{"formula": "4H-SiC(0001), with one OH on each top Si atom", "case": "reaction OH* + aniline → NHPh* + H2O, 0.98 nm² cell", "xc": "HSE06-D3(BJ)//r2SCAN+rVV10", "remark": "r2SCAN+rVV10 missed its lab check on barriers; a higher saddle may lie on the way; an unconfirmed saddle; on the hexagonally stacked one of this polytype's two terraces", "activation barrier from the adsorbed state [eV]": 3.20, "saddle-point energy relative to the isolated reactants [eV]": 2.56}
{"formula": "Si(001)-(2×1) surface covered with adsorbed hydrogen", "case": "band of the bend of SiH bonded to B and two Si (mixed with the rock of BH2 bonded to two Si; the higher in wavenumber of 2 such; one mode per cell) at the reacting site after the step BH3(g) + H* → BH2* + H2(g) (at a surface Si atom), computational cell 2.4 nm² in area", "xc": "PBEsol", "remark": "not checked against measurements; the product may have lower forms; rough, from few k-points", "IR intensity per cell summed over both in-plane directions [km/mol]": 740}
{"formula": "Ga on As's site near the interface of pseudomorphic Al0.25Ga0.75As on GaAs(001)", "case": "4.9 angstroms inside the Al0.25Ga0.75As from interface 1, at a site with 1 Al and 3 Ga bonds", "xc": "HSE06", "remark": "one site in one model; this method missed its lab check", "isotropic Ga-69 hyperfine coupling constant of the atom with the largest spin density, charge state +1 [MHz]": -93.3}
{"formula": "TiO2 in the rutile structure with Si occupying 1 of the Ti sites in 8 formula units", "case": "(110) film at +2% biaxial strain, space group P1, the ideal rutile cell's axes a ≤ b, single domain at 0 K and fixed strain", "xc": "PBEsol", "remark": "the same calculation in r2SCAN+rVV10 missed its lab check; functionals disagree on how polar it is; for one orientation of the dopants; the cell is polar, so this may be a frozen ferroelectric's response; undoped rutile TiO2 comes out much too soft", "lowest principal value of the static dielectric constant κ": 84.4, "middle eigenvalue of ε_static": 121, "static dielectric constant ε_s (largest principal component)": 426}
{"formula": "bare Ru(0001) slab", "case": "reaction RuO4 → RuO3* + O* at a full inhibitor layer of butanal (bound by butanal → C4H7O* + ½ H2; 3.8 per nm²), less one molecule per cell,, 1.57 nm² of surface per supercell", "xc": "r2SCAN+rVV10", "remark": "not checked against measurements; from a constrained structure, not a true saddle; the inhibitors move aside, over an unknown barrier", "saddle-point energy relative to the isolated reactants [eV]": -4.37, "shift of the transition-state energy by the inhibitor, inhibited less uninhibited surface, each at its best site [eV]": 0.89}
{"formula": "single H atom trapped in an O vacancy in amorphous InGaZnO4, cooled at 270 K/ps", "case": "mean over 3 sites with 2 In + 1 Ga + 1 Zn around the site, Fermi level at the conduction band minimum, against ½O2 and ½H2", "xc": "HSE06", "remark": "a learned potential made the glass; not checked against measurements; some of its traps are shallow in r2SCAN, and may ionise in a larger cell", "energy of formation for charge state -1 [eV]": 4.64}
{"formula": "amorphous Nb2O5", "case": "one H2 molecule, at one cell's lowest site, centred 2.79 Å from the nearest atom of the undisturbed glass, closest contact H to O 2.54 Å", "xc": "PBE0-D3(BJ) on r2SCAN+rVV10 geometries", "remark": "not checked against measurements; a learned potential made the glass", "solution energy (relative to the free gas, negative if bound) [eV]": -0.16}
{"formula": "CuAl2", "sg": "No. 140", "case": "one P atom captured by the Cu monovacancy, P adjacent to 2 Cu and 8 Al, including the cost of creating the Cu vacancy, relative to gas-phase P2 and pure copper", "xc": "r2SCAN", "remark": "not checked against measurements", "solution energy without ZPE correction [eV]": 0.07, "zero-point-corrected energy of solution ΔE_sol [eV]": 0.08}